Within SevenNet-0+D3(BJ) (machine-learned potential), half-Heusler TiNiSn in F-43m (under biaxial strain of +1.5% in the (001) plane) is found to have a lowest ω_opt(Γ) (< 0 if imaginary) of 173.6 cm⁻¹.
trigonal In2AsSb in P3m1 (under biaxial strain of +3% in the (0001) plane) was studied in SevenNet-l3i5 (machine-learned potential), where its lowest ω_opt(Γ) (< 0 if imaginary) equals 41.21 cm⁻¹.
tetragonal SnTiSi2O8 in I-4m2 was studied in rigid-ion Morse (force field), where its lowest ω_opt(Γ) (< 0 if imaginary) equals 44.14 cm⁻¹.
cubic Co2P in Fm-3m (under biaxial strain of +2.25% in the (001) plane) was studied in PBEsol, where its lowest ω_opt(Γ) (< 0 if imaginary) equals 276.7 cm⁻¹.